Calculated properties

At the r²SCAN+SOC level, the Nb<sub>6</sub>Ru<sub>7</sub>(10-11) surface in R-3m (13.1 Å film) shows an E<sub>vac</sub> − E<sub>F</sub> of 4.06 eV.
According to hybrid DFT (HSE06), a neutral La vacancy defect (8-fold site) in La<sub>5</sub>Sb<sub>3</sub>Br in P6<sub>3</sub>/mcm (36-atom cell) has a near-Fermi-level density of states (DOS, window half-width ≈ 0.4 eV) of 0.566 states/eV per atom.
According to r²SCAN+D3(BJ)+SOC, the (101) surface of Ca3La4 in I4/mmm (3.7 Å film) (remark: doubtful: it includes the strain energy of another functional's geometry) has a surface energy per unit area of 0.75 J/m^2.
According to rVV10, a sheet of NbCoTe2 in P3m1 (1 layer) has a heat of formation of -0.26 eV atom⁻¹.
At the DFT (PBEsol) level, CaPdPtGe<sub>2</sub> in I-4m2 shows an elastic tensor component C<sub>33</sub> of 162.9 GPa, an elastic tensor component C<sub>44</sub> of 35.25 GPa, a Poisson's ratio (Hill) of 0.395, a longitudinal wave velocity of the polycrystalline aggregate of 3.904 km s⁻¹, an isotropic aggregate V<sub>S</sub> of 1.624 km s⁻¹ and a Debye temperature (elastic) of 206.7 K.
At the vdW-DF level, ScAlInGaO<sub>6</sub> in R3 shows a volume per atom of 11.3 Å^3/atom.
According to HISS, an In-for-Si substitution in LaCu<sub>2</sub>GeSi in I4mm (1 in 5) has a near-Fermi-level density of states (DOS, window half-width ≈ 0.4 eV) of 0.247 states/eV per atom.
According to DFT (PBEsol), a Te-for-vanadium substitution in calcium metavanadate in C2/m (25% Te) (remark: doubtful) has a ΔV/V (per-atom volumes) of 1.046 %.
At the DFT (PBEsol) level, CuAgP<sub>2</sub>Se<sub>2</sub> in Pmc2<sub>1</sub> shows a heat of formation of -0.07 eV atom⁻¹.
According to hybrid DFT (HSE06), the (100) surface of YAgSSe in P21 (12.5 Å film) has an average nearest-neighbour interatomic distance of 2.645 Å, a vertical distance between the film's topmost and bottommost nuclei of 10.97 Å and a shortest interatomic distance d<sub>min</sub> of 2.587 Å.
At the hybrid DFT (HSE06) level, a Sb-for-Se substitution (next to 1 Cu and 2 In) in CuIn<sub>4</sub>AlSe<sub>8</sub> in P-42m (1 in 16) (remark: doubtful) shows a total spin moment per cell of 0.000 μB and a largest local magnetic moment (spin contribution) of 0.000 μB.
According to DFT (PBEsol), an Au-for-Pd substitution in LaPdGa<sub>2</sub>Al<sub>4</sub> in P4/mmm (1 in 4) has an energy of substitution of 0.88 eV.